Calculated properties

gaseous Ir(Me-amd)2, name: bis(N,N'-dimethylacetamidinato)iridium by r2SCAN-D4//ωB97X-D3(BJ) (remark: not checked against measurements; a ground state's spin is unsure) -> adiabatic ionisation energy 5.64 eV
gaseous GaMe2(C2H4), name: (ethylene)dimethylgallium by ωB97M-V//ωB97X-D3(BJ) (remark: not checked against measurements) -> adiabatic ionisation energy 5.85 eV
gaseous CFBr2I, name: dibromofluoroiodomethane by r2SCAN-D4//ωB97X-D3(BJ) -> adiabatic ionisation energy 9.44 eV
gaseous C2H5, name: ethyl radical by B2GP-PLYP-D3(BJ)//ωB97X-D3(BJ) -> adiabatic ionisation energy 8.09 eV